At the r2SCAN level, diamond-cubic Ge shows an incompressibility of 71 GPa. Measurements on it find a bulk modulus of 77.2 GPa.
According to r2SCAN, Hf4AlC3 in P63/mmc, no. 194 has an incompressibility of 178 GPa.
At the r2SCAN level, Lu3InO in Pm-3m, no. 221 shows an incompressibility of 94 GPa.
According to r2SCAN, Hf4Os3Zn in P4/mmm, no. 123 has an incompressibility of 198 GPa.
According to r2SCAN, Ca2Bi2O7 in Imma has an incompressibility of 122 GPa.
According to r2SCAN, Sc3InO in Pm-3m, no. 221 has an incompressibility of 106 GPa.
At the r2SCAN level, KZr2N3 in P-3m1, no. 164 shows an incompressibility of 138 GPa.
According to r2SCAN, L12 Ni3Al has an incompressibility of 203 GPa. As measured, it has a bulk modulus of 179.3 GPa (L1_2).
At the r2SCAN level, LiC9 in P6/mmm, no. 191 shows an incompressibility of 149 GPa.
According to r2SCAN, MgVO2 in Fd-3m has an incompressibility of 178 GPa.
At the r2SCAN level, Zn4Sb2O9 in P-3c1 shows an incompressibility of 175 GPa.
At the PBEsol level, Sc2Ti13Re4Os2B18 in Cmmm, no. 65 shows an incompressibility of 257 GPa.
According to r2SCAN+rVV10, Be2SiC2 in P42/nmc has an incompressibility of 201 GPa.
According to r2SCAN, MgPd11P2 in P4/mmm has an incompressibility of 169 GPa.
According to r2SCAN, Ti15C8 in Cm, no. 8 has an incompressibility of 158 GPa.
At the PBEsol level, Y3P in P63/mmc, no. 194 shows an incompressibility of 49 GPa.
At the r2SCAN level, D023 HfAl3 in I4/mmm, no. 139 shows an incompressibility of 114 GPa.
At the r2SCAN level, Hf6NiGaSb in P-6, no. 174 shows an incompressibility of 132 GPa.
According to r2SCAN, CaSnO3 in Pnma has an incompressibility of 166 GPa. As measured, it has a bulk modulus of 163 GPa (GdFeO3-type perovskite, isothermal, from high-pressure compression).
According to PBEsol, Hf3Nb2Al3N in P63/mcm, no. 193 has an incompressibility of 153 GPa.
At the r2SCAN level, Hf4Ta2AlC5 in P63/mmc, no. 194 shows an incompressibility of 225 GPa.
At the r2SCAN level, AlV3O9 in C2/c, no. 15 shows an incompressibility of 50 GPa.
At the r2SCAN level, Al2VO4 in P4122, no. 91 shows an incompressibility of 219 GPa.
According to r2SCAN+rVV10, Ba2LaN2Br in P-3m1, no. 164 has an incompressibility of 65 GPa.